Calculated properties

PtNiAl2 (Pmmm), (110) surface plane, t_film = 4.2 Å | DFT-r2SCAN (remark: doubtful: it includes the strain energy of another functional's geometry) | surface energy γ: 1.51 J m⁻²
Ta2RuCo (P4/mmm), (110) surface plane, t_film = 4.3 Å | PET-OMat-S (machine-learned potential) | surface energy γ: 2.01 J m⁻²
zinc blende CdS (F-43m), (110) surface plane, t_film = 4.2 Å | rSCAN (remark: doubtful: it includes the strain energy of another functional's geometry) | surface energy γ: 0.38 J m⁻²
Cr2PAs (Pmn21), (100) surface, 4.7 Å film | DFT-PBE (remark: doubtful: it includes the strain energy of another functional's geometry) | surface energy γ: 1.70 J m⁻²
Zr2N (P4_2/mnm), (100) surface plane, t_film = 5.4 Å | CHGNet 0.3.0 (machine-learned potential) | surface energy γ: 1.24 J m⁻²
wurtzite InSb, (10-10) surface plane, t_film = 11.8 Å | DFT (LDA) | surface energy γ: 0.44 J m⁻²
WMo (Pmmm), (001) surface, 4.4 Å film | DFT-PBEsol | surface energy γ: 3.19 J m⁻²
Zr3Al (Pm-3m), (111) surface, 5.1 Å film | MACE-MPA-0 (machine-learned potential) | surface energy γ: 1.51 J m⁻²
SiC3 (R3m), (11-20) surface plane, t_film = 8.5 Å | PBE+rVV10L (remark: doubtful: it includes the strain energy of another functional's geometry) | surface energy γ: 2.28 J m⁻²
Hf2Au (I4/mmm), (001) surface plane, t_film = 5.9 Å | PET-OMat-S (machine-learned potential) | surface energy γ: 2.37 J m⁻²
gamma-TeO2 (P212121), (010) surface, 5.1 Å film | DFT-PBEsol (remark: doubtful: it includes the strain energy of another functional's geometry) | surface energy γ: 0.37 J m⁻²
Pd2GeSi (P2_1), (100) surface plane, t_film = 4.9 Å | DFT-PBE (remark: doubtful: it includes the strain energy of another functional's geometry) | surface energy γ: 0.58 J m⁻²
ScAlN2 (P3m1), (11-20) surface plane, t_film = 10.0 Å | PET-OMAD-S (machine-learned potential) | surface energy γ: 1.49 J m⁻²
rutile ZnF2 (P4_2/mnm), (110) surface plane, t_film = 10.0 Å | WC | surface energy γ: 0.57 J m⁻²
PtPd3Ni2Si3 (Amm2), (010) surface plane, t_film = 21.2 Å | DFT-PBEsol | surface energy γ: 2.14 J m⁻²
bcc Fe, (111) surface plane, t_film = 5.6 Å | DFT-PBEsol | surface energy γ: 3.24 J m⁻²; vs experiment: Fe (Im-3m): mean surface energy = 2.1 J/m² (generally measured just below the melting point)